compound	space group	system	functional	result	measured
LiB3O5	Pna2_1	-	r2SCAN	mass per unit volume 2.99 g/cm3; decomposition energy (negative if stable) 38 meV/atom; E_coh 6.37 eV atom⁻¹	LiB3O5 (orthorhombic, Pna21): density = 2.48 g/cm³
FeAlF6	R-3	-	r2SCAN	mass per unit volume 3.51 g/cm3; decomposition energy (negative if stable) 20 meV/atom; E_coh 4.92 eV atom⁻¹	-
GdIrPt	Imma	-	r2SCAN	mass per unit volume 16.38 g/cm3; E_coh 6.57 eV atom⁻¹; electronic DOS g(E_F) 0.68 per eV per atom	-
NiF3	R-3	-	r2SCAN+U	mass per unit volume 4.48 g/cm3; decomposition energy (negative if stable) -97 meV/atom	-
NiRh2	Immm	-	PBE	mass per unit volume 11.20 g/cm3; decomposition energy (negative if stable) 30 meV/atom; E_coh 5.37 eV atom⁻¹; electronic DOS g(E_F) 1.78 per eV per atom	-
Ba3As2S8	C2/c	-	r2SCAN	mass per unit volume 3.79 g/cm3; decomposition energy (negative if stable) -21 meV/atom; E_coh 4.04 eV atom⁻¹	-
SrZnSb2	Pnma	-	r2SCAN+rVV10	mass per unit volume 5.97 g/cm3; decomposition energy (negative if stable) -13 meV/atom; E_coh 3.00 eV atom⁻¹; electronic DOS g(E_F) 0.05 per eV per atom	-
CsMgBi	P4/nmm	-	r2SCAN	mass per unit volume 5.24 g/cm3; decomposition energy (negative if stable) -125 meV/atom; E_coh 2.19 eV atom⁻¹	-
schafarzikite-type MnSb2O4	-	-	r2SCAN	mass per unit volume 5.27 g/cm3; decomposition energy (negative if stable) 9 meV/atom; E_coh 4.39 eV atom⁻¹	density = 5.31 g/cm³ (Pb3O4 type, X-ray density)
CaTaS3	Cmcm	-	rev-vdW-DF2	mass per unit volume 5.11 g/cm3; electronic DOS g(E_F) 0.378 per eV per atom	-
BaMn3O4	C2/m	-	r2SCAN+U	mass per unit volume 4.84 g/cm3	-
ScMgNi4	F-43m	-	r2SCAN	mass per unit volume 6.45 g/cm3; E_coh 4.44 eV atom⁻¹; electronic DOS g(E_F) 0.65 per eV per atom	-
Lu2FeNi3Al2	Pn-3m	-	r2SCAN	mass per unit volume 8.94 g/cm3; decomposition energy (negative if stable) 160 meV/atom; E_coh 4.69 eV atom⁻¹; electronic DOS g(E_F) 0.75 per eV per atom	-
B1 GdN	-	-	PBE	mass per unit volume 9.19 g/cm3; decomposition energy (negative if stable) -1555 meV/atom; E_coh 6.04 eV atom⁻¹; electronic DOS g(E_F) 0.04 per eV per atom	density = 9.1 g/cm³ (cubic, theoretical density)
LuMnGa	P-62m	-	r2SCAN	mass per unit volume 8.61 g/cm3; decomposition energy (negative if stable) -38 meV/atom; E_coh 3.96 eV atom⁻¹; electronic DOS g(E_F) 0.49 per eV per atom	-
Li4Mg2Os2O9	C2/m	-	r2SCAN	mass per unit volume 6.10 g/cm3; decomposition energy (negative if stable) 24 meV/atom; E_coh 5.00 eV atom⁻¹	-
K4CuO4	I4/m	-	r2SCAN	mass per unit volume 2.95 g/cm3; decomposition energy (negative if stable) 67 meV/atom; E_coh 3.20 eV atom⁻¹	-
NbSCl	R3m	-	PBEsol	mass per unit volume 4.41 g/cm3	-
TaReSi	Ima2	-	r2SCAN	mass per unit volume 14.71 g/cm3; decomposition energy (negative if stable) -38 meV/atom; E_coh 7.27 eV atom⁻¹; electronic DOS g(E_F) 0.27 per eV per atom	-
Ti2Nb4Al4C9	R-3m	-	r2SCAN	mass per unit volume 5.42 g/cm3; decomposition energy (negative if stable) 52 meV/atom; E_coh 6.73 eV atom⁻¹; electronic DOS g(E_F) 0.25 per eV per atom	-
K2PdP2	Cmcm	-	r2SCAN+rVV10	mass per unit volume 3.19 g/cm3; decomposition energy (negative if stable) -64 meV/atom; E_coh 3.30 eV atom⁻¹	density = 3.142 g/cm³ (K2PdAs2 type, X-ray)
Ti2Ta3Ru5	R-3m	-	PBE	mass per unit volume 12.29 g/cm3; decomposition energy (negative if stable) 9 meV/atom; E_coh 7.36 eV atom⁻¹; electronic DOS g(E_F) 1.19 per eV per atom	-
Ni2Mn3F10	C2/m	-	r2SCAN+U	mass per unit volume 4.35 g/cm3; decomposition energy (negative if stable) 40 meV/atom	-
Ba3Zr2O5(O2)2	Cmc21	-	r2SCAN+rVV10	mass per unit volume 5.78 g/cm3; E_coh 6.17 eV atom⁻¹	-
Lu13Ni2Ga3	Immm	without spin polarization	r2SCAN	mass per unit volume 9.79 g/cm3; E_coh 4.40 eV atom⁻¹; electronic DOS g(E_F) 1.121 per eV per atom	-
LiAuF6	R-3	-	r2SCAN	mass per unit volume 5.44 g/cm3; E_coh 2.92 eV atom⁻¹	-
MgCuAs	Pnma	-	r2SCAN	mass per unit volume 5.53 g/cm3; decomposition energy (negative if stable) 18 meV/atom; E_coh 3.25 eV atom⁻¹	-
Cs2CaFeHf2F14	Amm2	-	r2SCAN+U	mass per unit volume 5.09 g/cm3; decomposition energy (negative if stable) 13 meV/atom	-
TlIrSe2	R-3m	-	r2SCAN	mass per unit volume 9.93 g/cm3; decomposition energy (negative if stable) 63 meV/atom; E_coh 3.92 eV atom⁻¹; electronic DOS g(E_F) 0.17 per eV per atom	-
KBaSb	F-43m	-	r2SCAN	mass per unit volume 3.53 g/cm3; E_coh 2.79 eV atom⁻¹	-
InP	P4_2/mnm	-	r2SCAN+rVV10	mass per unit volume 4.51 g/cm3; E_coh 3.37 eV atom⁻¹	InP (zincblende, F-43m): density = 4.81 g/cm³ (298 K), cohesive energy = 3.36 eV per atom
SrOs2B2	Fddd	-	r2SCAN	mass per unit volume 10.55 g/cm3; E_coh 6.31 eV atom⁻¹; electronic DOS g(E_F) 0.589 per eV per atom	-